Calculated properties

Q: What does DFT-HSE06 give for a Si dangling bond (backed by two Ge and one O) with added F near the interface of HfO2/SiO2 on Si0.75Ge0.25(001) strained to Si (0.4 Å into the Si0.75Ge0.25 from interface 4, the lower (001) face of Si0.75Ge0.25 against SiO2) (remark: one site in one model; shallow levels aren't counted; a lower structure may be missing)?
A: The stable charge across the gap of Si0.75Ge0.25 is 0.00 e.